## MgCa₂Sr₂Ba [I4̄m2, tetragonal]
r2SCAN results
volume: 47 Å³/atom

## Ga3AlP3Sb [Cm]
LDA results
remark: doubtful: it includes the strain energy of another functional's geometry
energy of formation: -0.3 eV/atom

## TaTiN2 [P31m]
LDA results
remark: doubtful: it includes the strain energy of another functional's geometry
energy of formation: -1.9 eV/atom

## L10 PdPt
rev-vdW-DF2 results
energy of formation: 0.0 eV/atom